Computed values

When Pd$_3$In (No. 221) is calculated with r2SCAN meta-GGA (remark: not checked against measurements), the dimensionless electron–phonon coupling λ$_{el}$-ph is 0.256, the transport e-ph coupling strength λ$_{tr}$ is 0.256 and the ω$_{ln}$ (log-averaged phonon frequency) is 9.63 meV. We ran DFT (PBEsol) on Li2AgSn (F-43m) (remark: not checked against measurements) and found that its dimensionless electron–phonon coupling λ$_{el}$-ph is 0.339, its transport e-ph coupling strength λ$_{tr}$ is 0.330 and its ω$_{ln}$ (log-averaged phonon frequency) is 13.2 meV. We ran DFT (PBEsol) on D022 HfGa$_3$ (remark: not checked against measurements) and found that its dimensionless electron–phonon coupling λ$_{el}$-ph is 0.274, its transport electron-phonon coupling constant λ$_{tr}$ along a is 0.294, its transport electron-phonon coupling constant λ$_{tr}$ along c is 0.266 and its ω$_{ln}$ (log-averaged phonon frequency) is 14.6 meV. When B2 OsSi is calculated with RPBE (remark: not checked against measurements), the dimensionless electron–phonon coupling λ$_{el}$-ph is 0.201, the transport e-ph coupling strength λ$_{tr}$ is 0.184 and the ω$_{ln}$ (log-averaged phonon frequency) is 15.1 meV.